r2SCAN meta-GGA predicts that the (11-20) surface plane of hexagonal BaTiO3 [P6_3/mmc, no. 194] (a half layer of O termination above O, from the bulk band edges) has an electron affinity of 3.8 eV. When BaTiO3 (phase not stated) is measured, the electron affinity is 3.82 eV (conduction band minimum relative to vacuum).

r2SCAN meta-GGA predicts that the (111) surface plane of cubic HfPd [Pm-3m, no. 221] (Pd termination above Hf and, on the other side, Hf termination above Pd) has a mean surface energy γ of 1.76 J/m^2 and a half the trace of the mean surface stress tensor (tensile positive) of 2.4 N/m.

r²SCAN with HSE06 band edges gives Ba-site K in orthorhombic Ba2BN2F [Pnma, no. 62] (4c (0.18, 0.25, 0.51)) (remark: further charges may be stable) an emission linewidth at 300 K for electron capture by the 0 charge state of 0.47 eV.

r²SCAN with HSE06 band edges gives In-site Sn in cubic InAl3As4 [P-43m, no. 215] a (1+/0) defect level above the top of the valence band of 1.97 eV and a (1+/0) defect level below the bottom of the conduction band of 0.21 eV.

r2SCAN meta-GGA gives the complex formed by W-site Mo and the W vacancy in tungstenite (WS2) [P6_3/mmc, no. 194] (remark: Mo_W–v_W(-3) may not be converged; v_W(-3) may not be converged) an association energy ((Mo_W-V_W)³⁻ formed from Mo_W⁰ + V_W³⁻, energy cost of separating the pair) of 0.03 eV.

r2SCAN meta-GGA gives a randomly substituted solid solution of CaSnxRu1−xO3 (x = 0.25) [Pnma, no. 62] an average Sn–O bond length of 2.05 Å and an average Ru–O bond length of 2.00 Å.

r2SCAN meta-GGA gives the (100) surface plane of orthorhombic Sr3CuFe2O8 [Pmmm, no. 47] (Sr3O2 termination above CuFe2O6 and, on the other side, CuFe2O6 termination above Sr3O2) a mean surface energy γ of 1.39 J/m^2 and a half the trace of the mean surface stress tensor (tensile positive) of 2.4 N/m.

r2SCAN meta-GGA gives the (001) surface plane of orthorhombic MnN [Pmmn, no. 59] (Mn termination above N) an atom-projected moment m of the Mn atoms closest to the surface of 3.30 Bohr magnetons.

r²SCAN+rVV10 predicts that 2H-MoSe2 [P6_3/mmc, no. 194] has a formation energy from the elements of -0.8 eV/atom. In the lab, it shows a formation enthalpy of -234.4 kJ/mol (298 K, fluorine combustion calorimetry).

r2SCAN meta-GGA gives the (10-1) surface of BaLaBS4 [P21/m] (ending in B over S) a direction-averaged surface stress (tensile positive) of 0.8 N/m.

r²SCAN+U+rVV10 predicts that monoclinic CaCo4(TeO3)4Cl2 [C2/c, no. 15] has a formation energy from the elements of -1.4 eV/atom.

r²SCAN+rVV10 gives the (103) surface of Ag3InGa2Se6 [I-4] (ending in 2 Se over Se and 3 Ga, from the bulk band edges) an ionization potential (IP) of 5.7 eV.